Calculated properties

Crystal & Space group & Functional & ΔE relative to P42/mnm [meV per atom] \\
\hline
CO$_2$ & Pbcn & LDA & 7.31 \\
CSe$_2$ & Pbcn & PET-OMat-S+D3(BJ) (machine-learned potential) & -4.42 \\